Simulation summary

At the PET-MAD-S 1.6 (machine-learned potential) level, a 2D form of ordered YCI0.75Br0.25 shows a mixing enthalpy ΔH_mix with respect to YCI and YCBr in the same 2D structure of 1.331 meV atom⁻¹.